DFT results

Formula	Symmetry	Method	Magnetic moment per atom [μ_B/atom]
monoclinic MgCdCu2O4	Pm	DFT (PBEsol)	0.20